First-principles data

polar orthorhombic (Pca21) ZrO2, clamped to the polar phase's (111) plane at 0% biaxial strain, in its own lowest orientation
functional: HSE06 on r²SCAN+rVV10 geometries
remark: not checked against measurements
highest filled level relative to the polar Pca21 film's (aligned at the anions): 0.00 eV
lowest empty level relative to the polar Pca21 film's (aligned at the anions): 0.00 eV

antipolar orthorhombic (Pbca) Hf0.5Zr0.5O2 doped with 3.12 cat.% Ca, charge-compensated by oxygen vacancies on 1.56% of the O sites, εxx = εyy = +1% referred to the polar phase's (001) plane, this phase's own lowest-energy orientation, one SQS realization, Zr16Hf15CaO63
functional: HSE06 on r²SCAN+rVV10 geometries
remark: not checked against measurements
highest filled level relative to the polar Pca21 film's (aligned at the anions): -0.12 eV
lowest empty level relative to the polar Pca21 film's (aligned at the anions): 0.28 eV

HfO2 in space group Pca2₁ (No. 29), εxx = εyy = +3% referred to the polar phase's (001) plane, this phase's own lowest-energy orientation
functional: HSE06 on r²SCAN+rVV10 geometries
remark: not checked against measurements
highest filled level relative to the polar Pca21 film's (aligned at the anions): 0.00 eV
lowest empty level relative to the polar Pca21 film's (aligned at the anions): -0.13 eV

Ge-substituted Pbca Hf0.5Zr0.5O2 (antipolar orthorhombic), Ge/(all cations) = 6.25%, εxx = εyy = -1% referred to the polar phase's (001) plane, this phase's own lowest-energy orientation, one SQS realization, Hf15Zr15Ge2O64
functional: HSE06 on r²SCAN+rVV10 geometries
remark: not checked against measurements
highest filled level relative to the polar Pca21 film's (aligned at the anions): 0.10 eV
lowest empty level relative to the polar Pca21 film's (aligned at the anions): -0.28 eV

Hf0.5Zr0.5O2:Ti (Pca2₁, Ti on 6.25% of cation sites), εxx = εyy = -1% referred to the polar phase's (111) plane, this phase's own lowest-energy orientation, one SQS realization, Hf15Zr15Ti2O64
functional: HSE06 on r²SCAN+rVV10 geometries
remark: not checked against measurements
highest filled level relative to the polar Pca21 film's (aligned at the anions): 0.00 eV
lowest empty level relative to the polar Pca21 film's (aligned at the anions): 0.00 eV

antipolar orthorhombic (Pbca) HfO2 with Mg on 3.12% of the cation sites and compensating vacancies on 1.56% of the O sites, clamped to the polar phase's (001) plane at -2% biaxial strain, in its own lowest orientation, one quasi-random Hf31MgO63 cell
functional: HSE06 on r²SCAN+rVV10 geometries
remark: not checked against measurements
highest filled level relative to the polar Pca21 film's (aligned at the anions): -0.13 eV
lowest empty level relative to the polar Pca21 film's (aligned at the anions): -0.01 eV

Ti-doped orthorhombic Pbcn HfO2 with 6.25% of cation sites doped, εxx = εyy = -3% referred to the polar phase's (001) plane, this phase's own lowest-energy orientation, one SQS realization, Hf30Ti2O64
functional: HSE06 on r²SCAN+rVV10 geometries
remark: not checked against measurements
highest filled level relative to the polar Pca21 film's (aligned at the anions): -0.48 eV
lowest empty level relative to the polar Pca21 film's (aligned at the anions): 0.17 eV

HfO2:Ce (Pca2₁, Ce on 6.25% of cation sites), εxx = εyy = -1% referred to the polar phase's (111) plane, this phase's own lowest-energy orientation, one SQS realization, Hf30Ce2O64
functional: HSE06 on r²SCAN+rVV10 geometries
remark: not checked against measurements
highest filled level relative to the polar Pca21 film's (aligned at the anions): 0.00 eV
lowest empty level relative to the polar Pca21 film's (aligned at the anions): 0.00 eV

monoclinic (P21/c) Hf0.5Zr0.5O2 with Si on 6.25% of the cation sites, clamped to the polar phase's (111) plane at -2% biaxial strain, in its own lowest orientation, one quasi-random Hf15Zr15Si2O64 cell
functional: HSE06 on r²SCAN+rVV10 geometries
remark: not checked against measurements; the monoclinic phase is strongly distorted
highest filled level relative to the polar Pca21 film's (aligned at the anions): -0.05 eV
lowest empty level relative to the polar Pca21 film's (aligned at the anions): -0.03 eV

antipolar orthorhombic (Pbca) HfO2 with uncompensated vacancies on 3.12% of the O sites, clamped to the polar phase's (111) plane at -2% biaxial strain, in its own lowest orientation, Hf32O62 cell
functional: HSE06 on r²SCAN+rVV10 geometries
remark: not checked against measurements
highest filled level relative to the polar Pca21 film's (aligned at the anions): -0.03 eV
lowest empty level relative to the polar Pca21 film's (aligned at the anions): 0.05 eV

tetragonal (P42/nmc) ZrO2 with Ti on 6.25% of the cation sites, clamped to the polar phase's (001) plane at -2% biaxial strain, in its own lowest orientation, one quasi-random Zr30Ti2O64 cell
functional: HSE06 on r²SCAN+rVV10 geometries
remark: not checked against measurements
highest filled level relative to the polar Pca21 film's (aligned at the anions): -0.15 eV
lowest empty level relative to the polar Pca21 film's (aligned at the anions): 0.30 eV

P21/c monoclinic phase of ZrO2 with Sr dopants at 3.12% of cation sites and charge-neutralizing O vacancies at 1.56% of sites, εxx = εyy = +2% referred to the polar phase's (111) plane, this phase's own lowest-energy orientation, one SQS realization, Zr31SrO63
functional: HSE06 on r²SCAN+rVV10 geometries
remark: not checked against measurements
highest filled level relative to the polar Pca21 film's (aligned at the anions): -0.11 eV
lowest empty level relative to the polar Pca21 film's (aligned at the anions): -0.05 eV

antipolar orthorhombic (Pbca) Hf0.5Zr0.5O2 doped with 6.25 cat.% Sc, charge-compensated by oxygen vacancies on 1.56% of the O sites, εxx = εyy = +3% referred to the polar phase's (111) plane, this phase's own lowest-energy orientation, one SQS realization, Hf15Zr15Sc2O63
functional: HSE06 on r²SCAN+rVV10 geometries
remark: not checked against measurements
highest filled level relative to the polar Pca21 film's (aligned at the anions): -0.03 eV
lowest empty level relative to the polar Pca21 film's (aligned at the anions): 0.13 eV

monoclinic (P21/c) ZrO2 with Gd on 6.25% of the cation sites and compensating vacancies on 1.56% of the O sites, clamped to the polar phase's (111) plane at +1% biaxial strain, in its own lowest orientation, one quasi-random Zr30Gd2O63 cell
functional: HSE06 on r²SCAN+rVV10 geometries
remark: not checked against measurements; 4f levels left out
highest filled level relative to the polar Pca21 film's (aligned at the anions): -0.16 eV
lowest empty level relative to the polar Pca21 film's (aligned at the anions): -0.15 eV

tetragonal (P42/nmc) ZrO2 with Ca on 3.12% of the cation sites and compensating vacancies on 1.56% of the O sites, clamped to the polar phase's (111) plane at -1% biaxial strain, in its own lowest orientation, one quasi-random Zr31CaO63 cell
functional: HSE06 on r²SCAN+rVV10 geometries
remark: not checked against measurements
highest filled level relative to the polar Pca21 film's (aligned at the anions): -0.09 eV
lowest empty level relative to the polar Pca21 film's (aligned at the anions): 0.43 eV

yttrium-doped tetragonal Hf0.5Zr0.5O2 (space group P42/nmc) with Y on 6.25% of its cation sites and compensating vacancies on 1.56% of its O sites, εxx = εyy = -1% referred to the polar phase's (001) plane, this phase's own lowest-energy orientation, one SQS realization, Hf15Zr15Y2O63
functional: HSE06 on r²SCAN+rVV10 geometries
remark: not checked against measurements
highest filled level relative to the polar Pca21 film's (aligned at the anions): -0.08 eV
lowest empty level relative to the polar Pca21 film's (aligned at the anions): 0.79 eV

Ce-substituted Pbca ZrO2 (antipolar orthorhombic), Ce/(all cations) = 6.25%, εxx = εyy = +2% referred to the polar phase's (111) plane, this phase's own lowest-energy orientation, one SQS realization, Zr30Ce2O64
functional: HSE06 on r²SCAN+rVV10 geometries
remark: not checked against measurements
highest filled level relative to the polar Pca21 film's (aligned at the anions): -0.06 eV
lowest empty level relative to the polar Pca21 film's (aligned at the anions): -0.07 eV

antipolar orthorhombic (Pbca) Hf0.5Zr0.5O2 with La on 6.25% of the cation sites and compensating vacancies on 1.56% of the O sites, clamped to the polar phase's (111) plane at +3% biaxial strain, in its own lowest orientation, one quasi-random Hf15Zr15La2O63 cell
functional: HSE06 on r²SCAN+rVV10 geometries
remark: not checked against measurements
highest filled level relative to the polar Pca21 film's (aligned at the anions): -0.03 eV
lowest empty level relative to the polar Pca21 film's (aligned at the anions): 0.31 eV

polar orthorhombic (Pca21) ZrO2 with Al on 6.25% of the cation sites and compensating vacancies on 1.56% of the O sites, clamped to the polar phase's (001) plane at +1% biaxial strain, in its own lowest orientation, one quasi-random Zr30Al2O63 cell
functional: HSE06 on r²SCAN+rVV10 geometries
remark: not checked against measurements
highest filled level relative to the polar Pca21 film's (aligned at the anions): -0.01 eV
lowest empty level relative to the polar Pca21 film's (aligned at the anions): 0.02 eV

Ga-substituted polar orthorhombic Hf0.5Zr0.5O2 with Ga on 6.25% of cation sites and 1.56% of the O sites vacant to compensate it, εxx = εyy = +2% referred to the polar phase's (001) plane, this phase's own lowest-energy orientation, one SQS realization, Hf15Zr15Ga2O63
functional: HSE06 on r²SCAN+rVV10 geometries
remark: not checked against measurements
highest filled level relative to the polar Pca21 film's (aligned at the anions): -0.02 eV
lowest empty level relative to the polar Pca21 film's (aligned at the anions): 0.04 eV

Ca-substituted polar orthorhombic HfO2 with Ca on 3.12% of cation sites and 1.56% of the O sites vacant to compensate it, εxx = εyy = +2% referred to the polar phase's (001) plane, this phase's own lowest-energy orientation, one SQS realization, Hf31CaO63
functional: HSE06 on r²SCAN+rVV10 geometries
remark: not checked against measurements
highest filled level relative to the polar Pca21 film's (aligned at the anions): -0.04 eV
lowest empty level relative to the polar Pca21 film's (aligned at the anions): 0.05 eV

yttrium-doped tetragonal ZrO2 (space group P42/nmc) with Y on 6.25% of its cation sites and compensating vacancies on 1.56% of its O sites, εxx = εyy = -2% referred to the polar phase's (001) plane, this phase's own lowest-energy orientation, one SQS realization, Zr30Y2O63
functional: HSE06 on r²SCAN+rVV10 geometries
remark: not checked against measurements
highest filled level relative to the polar Pca21 film's (aligned at the anions): -0.07 eV
lowest empty level relative to the polar Pca21 film's (aligned at the anions): 0.67 eV

Ce-doped orthorhombic Pbcn Hf0.5Zr0.5O2 with 6.25% of cation sites doped, εxx = εyy = -3% referred to the polar phase's (001) plane, this phase's own lowest-energy orientation, one SQS realization, Hf15Zr15Ce2O64
functional: HSE06 on r²SCAN+rVV10 geometries
remark: not checked against measurements
highest filled level relative to the polar Pca21 film's (aligned at the anions): -0.30 eV
lowest empty level relative to the polar Pca21 film's (aligned at the anions): -0.24 eV

magnesium-doped tetragonal ZrO2 (space group P42/nmc) with Mg on 3.12% of its cation sites and compensating vacancies on 1.56% of its O sites, εxx = εyy = -2% referred to the polar phase's (001) plane, this phase's own lowest-energy orientation, one SQS realization, Zr31MgO63
functional: HSE06 on r²SCAN+rVV10 geometries
remark: not checked against measurements
highest filled level relative to the polar Pca21 film's (aligned at the anions): -0.05 eV
lowest empty level relative to the polar Pca21 film's (aligned at the anions): 0.32 eV

scandium-doped tetragonal ZrO2 (space group P42/nmc) with Sc on 6.25% of its cation sites and compensating vacancies on 1.56% of its O sites, εxx = εyy = +2% referred to the polar phase's (111) plane, this phase's own lowest-energy orientation, one SQS realization, Zr30Sc2O63
functional: HSE06 on r²SCAN+rVV10 geometries
remark: not checked against measurements; the tetragonal cell is distorted, and is tetragonal only on average
highest filled level relative to the polar Pca21 film's (aligned at the anions): -0.07 eV
lowest empty level relative to the polar Pca21 film's (aligned at the anions): 0.36 eV

t-phase HfO2 (space group P42/nmc) with 6.25 cation% Si, εxx = εyy = +2% referred to the polar phase's (111) plane, this phase's own lowest-energy orientation, one SQS realization, Hf30Si2O64
functional: HSE06 on r²SCAN+rVV10 geometries
remark: not checked against measurements; the polar phase is strongly distorted; the tetragonal cell is distorted, and is tetragonal only on average
highest filled level relative to the polar Pca21 film's (aligned at the anions): -0.04 eV
lowest empty level relative to the polar Pca21 film's (aligned at the anions): 0.11 eV

antipolar orthorhombic (Pbca) HfO2 doped with 6.25 cat.% Al, charge-compensated by oxygen vacancies on 1.56% of the O sites, εxx = εyy = -1% referred to the polar phase's (001) plane, this phase's own lowest-energy orientation, one SQS realization, Hf30Al2O63
functional: HSE06 on r²SCAN+rVV10 geometries
remark: not checked against measurements
highest filled level relative to the polar Pca21 film's (aligned at the anions): 0.05 eV
lowest empty level relative to the polar Pca21 film's (aligned at the anions): -0.04 eV

tetragonal (P42/nmc) ZrO2 with Ba on 3.12% of the cation sites and compensating vacancies on 1.56% of the O sites, clamped to the polar phase's (111) plane at +3% biaxial strain, in its own lowest orientation, one quasi-random Zr31BaO63 cell
functional: HSE06 on r²SCAN+rVV10 geometries
remark: not checked against measurements; the tetragonal cell is distorted, and is tetragonal only on average
highest filled level relative to the polar Pca21 film's (aligned at the anions): 0.04 eV
lowest empty level relative to the polar Pca21 film's (aligned at the anions): -0.01 eV

Gd-substituted polar orthorhombic Hf0.5Zr0.5O2 with Gd on 6.25% of cation sites and 1.56% of the O sites vacant to compensate it, εxx = εyy = -1% referred to the polar phase's (111) plane, this phase's own lowest-energy orientation, one SQS realization, Hf15Zr15Gd2O63
functional: HSE06 on r²SCAN+rVV10 geometries
remark: not checked against measurements; 4f levels left out
highest filled level relative to the polar Pca21 film's (aligned at the anions): 0.00 eV
lowest empty level relative to the polar Pca21 film's (aligned at the anions): 0.00 eV